According to HSE06 on r2SCAN geometries, a Zn atom (neighbours O at 1.97, 2.00, 2.10 and 2.18 Å; H at 1.70 Å; nearest metal In at 3.16 Å; 1.7 Å from the defect) at interstitial H (charge 0; as H on metal; nearest metals Zn at 1.7 Å, Zn at 2.0 Å, In at 2.9 Å, In at 3.0 Å and In at 3.2 Å) in amorphous In-Ga-Zn oxide (In:Ga:Zn = 3:1:1) (remark: a learned potential made the glass; the structure isn't a minimum in HSE06; the isotropic part lacks core polarization; this form is never the stable one in HSE06) has a ⁶⁷Zn isotropic hyperfine parameter A$_{iso}$ of 20.2 MHz, a principal ⁶⁷Zn HFCC (smallest in magnitude) of 5.9 MHz, an intermediate-magnitude principal value of the ⁶⁷Zn hyperfine tensor of 13.1 MHz and a principal value of A(⁶⁷Zn) with the largest magnitude of 41.5 MHz.

According to scalar-relativistic ωB97M-V, an isolated pair of neutral Se and W atoms (lowest electronic state found, relative to the separate atoms) (remark: not checked against measurements) has an interaction energy at a separation of 0.8 Å of 507.2 eV and an interaction energy at a separation of 0.9 Å of 311.6 eV.

At the CCSD(T)//ωB97X-D3(BJ) level, electron-impact ion-pair formation from gas-phase MoO$_2$(NH$_2$)$_2$ yielding MoO$_2$(NH$_2$)⁺ and NH$_2$⁻ (remark: not checked against measurements; some of this molecule's thresholds have a large triples correction) shows a 0 K thermochemical limit for the reaction of 11.50 eV.

According to r2SCAN+rVV10, the reaction Cl* + H* → HCl(g) (recombinative desorption) at neighbouring atoms of two dimers in one row (Si-Cl and Si-H) on otherwise bare Si$_{0.5}$Ge$_{0.5}$(001)-2×1 surface, biaxially strained by −2.0% to match the in-plane lattice of Si (lateral cell area of 2.36 nm²) (remark: this method missed its lab check on barriers; one random arrangement of the alloy; the saddle may be that of another motion) has an activation energy E$_a$ of 2.31 eV, an E$_a$,rev (from adsorbed products) of 0.07 eV and an overall activation energy, largest rise from any state to a later one, with desorption included of 2.65 eV.

At the LAK on r2SCAN geometries level, a Ga atom (bonded to 4 O; 3.94 Å from the defect) at an O vacancy (charge +2; the missing O was bonded to 3 Ga; nearest metals Ga at 2.2 Å, Ga at 2.3 Å, Ga at 2.7 Å, Ga at 3.3 Å and Ga at 3.8 Å) in non-crystalline Ga$_2$O$_3$ (remark: such values missed their lab check; a learned potential made the glass) shows a ⁷¹Ga quadrupole coupling constant (C_Q) of -18.9 MHz.

According to PBE0-D3(BJ)//ωB97X-D3(BJ), the gas-phase ion-pair formation e⁻ + Me2SO → CH3S(O)CH2⁺ (rearranged) + H⁻ + e⁻ (parent molecule: dimethyl sulfoxide) (remark: not checked against measurements) has a 0 K thermochemical limit for the reaction of 10.95 eV.

At the DFT-r2SCAN level, a Ga atom (bonded to 5 O; 3.99 Å from the defect) at interstitial H (charge +1; as a hydroxyl; nearest metals Ga at 2.4 Å, Ga at 2.5 Å, In at 2.5 Å, Ga at 2.8 Å and Ga at 2.9 Å) in amorphous In-Ga oxide (In:Ga = 1:5) (remark: not checked against measurements; a learned potential made the glass; without the cell's charged background, about 0.2 eV higher per unit of positive charge; with the core hole its sign may differ) shows an initial-state Ga 1s core-level binding energy shift relative to the Ga average in the defect-free film of 0.06 eV and a ΔE$_B$(Ga 1s, initial state) with respect to the same site in the defect-free cell of 0.14 eV.

At the DFT-HSE06 level, an interstitial O2 molecule in amorphous InGaZnO4 (cooled at 3 K/ps) (mean over sites beside voids) (remark: a learned potential made the glass; not checked against measurements, and a related check on crystals missed) shows a (0/2−) defect level below the bottom of the conduction band of 0.54 eV, a (0/−) defect level below the bottom of the conduction band of 0.65 eV and a (−/2−) defect level below the bottom of the conduction band of 0.43 eV.